First-principles data

- polar Pca2₁ HfO$_{2}$ containing Ca on 3.12% of cation sites together with compensating O-site vacancies on 1.56% of O sites, -3% biaxial strain relative to the polar phase's (001) plane, lowest-energy orientation for this phase, one Hf$_{31}$CaO$_{63}$ SQS cell: LDA (remark: not checked against measurements) smallest pseudocubic lattice constant 4.831 Å, second-longest pseudocubic lattice parameter 5.030 Å, maximum pseudocubic lattice parameter 5.247 Å
- Hf$_{0.25}$Zr$_{0.75}$O$_{2}$:Ba (6.25 cat%) in the monoclinic P21/c phase with compensating V_O on 3.12% of sites, zero stress, one Zr$_{23}$Hf$_{7}$Ba$_{2}$O$_{62}$ special quasirandom structure (SQS): LDA (remark: not checked against measurements) smallest pseudocubic lattice constant 5.058 Å, second-longest pseudocubic lattice parameter 5.231 Å, maximum pseudocubic lattice parameter 5.238 Å
- tetragonal (P42/nmc) Hf0.5Zr0.5O2 with Sm on 18.8% of the cation sites and compensating vacancies on 4.69% of the O sites, stress-free, one quasi-random Hf13Zr13Sm6O61 cell: r²SCAN+rVV10 (remark: not checked against measurements; the tetragonal cell is distorted, and is tetragonal only on average; nearer to cubic than to tetragonal) smallest pseudocubic lattice constant 5.156 Å, second-longest pseudocubic lattice parameter 5.158 Å, maximum pseudocubic lattice parameter 5.163 Å
- polar Pca2₁ Hf$_{0.5}$Zr$_{0.5}$O$_{2}$ containing La on 6.25% of cation sites together with compensating O-site vacancies on 1.56% of O sites, -3% biaxial strain relative to the polar phase's (001) plane, lowest-energy orientation for this phase, one Hf$_{15}$Zr$_{15}$La$_{2}$O$_{63}$ SQS cell: r²SCAN+rVV10 (remark: not checked against measurements) smallest pseudocubic lattice constant 4.914 Å, second-longest pseudocubic lattice parameter 5.123 Å, maximum pseudocubic lattice parameter 5.340 Å
- La,Gd-codoped m-HfO$_{2}$ (P21/c), 3.12% La and 3.12% Gd per cation site, compensating V_O on 1.56% of O sites, zero stress, one Hf$_{30}$LaGdO$_{63}$ special quasirandom structure (SQS): r²SCAN+rVV10 (remark: not checked against measurements) smallest pseudocubic lattice constant 5.112 Å, second-longest pseudocubic lattice parameter 5.215 Å, maximum pseudocubic lattice parameter 5.278 Å
- antipolar orthorhombic (Pbca) Hf0.5Zr0.5O2 with Ca on 3.12% of the cation sites and compensating vacancies on 1.56% of the O sites, clamped to the polar phase's (111) plane at 0% biaxial strain, in its own lowest orientation, one quasi-random Zr16Hf15CaO63 cell: PBEsol (remark: not checked against measurements) smallest pseudocubic lattice constant 5.023 Å, second-longest pseudocubic lattice parameter 5.080 Å, maximum pseudocubic lattice parameter 5.245 Å
- HfO$_{2}$:La,Nb (6.25 and 6.25 cat%, respectively) in the monoclinic P21/c phase, +2% biaxial strain relative to the polar phase's (001) plane, lowest-energy orientation for this phase, one Hf$_{28}$La$_{2}$Nb$_{2}$O$_{64}$ SQS cell: PBEsol (remark: not checked against measurements) smallest pseudocubic lattice constant 5.146 Å, second-longest pseudocubic lattice parameter 5.158 Å, maximum pseudocubic lattice parameter 5.357 Å
- tetragonal (P42/nmc) Hf0.5Zr0.5O2 with Ge on 6.25% of the cation sites, stress-free, one quasi-random Hf15Zr15Ge2O64 cell: PBEsol (remark: not checked against measurements) smallest pseudocubic lattice constant 5.049 Å, second-longest pseudocubic lattice parameter 5.049 Å, maximum pseudocubic lattice parameter 5.183 Å
- polar Pca2₁ HfO$_{2}$ containing Al on 6.25% of cation sites together with compensating O-site vacancies on 1.56% of O sites, +3% biaxial strain relative to the polar phase's (001) plane, lowest-energy orientation for this phase, one Hf$_{30}$Al$_{2}$O$_{63}$ SQS cell: r²SCAN+rVV10 (remark: not checked against measurements) smallest pseudocubic lattice constant 4.917 Å, second-longest pseudocubic lattice parameter 5.148 Å, maximum pseudocubic lattice parameter 5.379 Å
- antipolar Pbca-HfO$_{2}$ with 6.25% of the host cations replaced by nickel and 3.12% of the oxygen sites left vacant to compensate, zero stress, one Hf$_{30}$Ni$_{2}$O$_{62}$ special quasirandom structure (SQS): r²SCAN+rVV10 (remark: not checked against measurements) smallest pseudocubic lattice constant 4.982 Å, second-longest pseudocubic lattice parameter 5.064 Å, maximum pseudocubic lattice parameter 5.200 Å
- silicon-doped tetragonal-phase Hf$_{0.5}$Zr$_{0.5}$O$_{2}$ (P42/nmc), doping level 6.25% of cation sites, 0% biaxial strain relative to the polar phase's (111) plane, lowest-energy orientation for this phase, one Hf$_{15}$Zr$_{15}$Si$_{2}$O$_{64}$ SQS cell: r²SCAN+rVV10 (remark: not checked against measurements; the tetragonal cell is distorted, and is tetragonal only on average) smallest pseudocubic lattice constant 5.040 Å, second-longest pseudocubic lattice parameter 5.068 Å, maximum pseudocubic lattice parameter 5.247 Å
- HfO$_{2}$ (Pbcn, SG 60) with silicon at 6.25% of cation sites, 0% biaxial strain relative to the polar phase's (001) plane, lowest-energy orientation for this phase, one Hf$_{30}$Si$_{2}$O$_{64}$ SQS cell: r²SCAN+rVV10 (remark: not checked against measurements) smallest pseudocubic lattice constant 4.988 Å, second-longest pseudocubic lattice parameter 5.270 Å, maximum pseudocubic lattice parameter 5.513 Å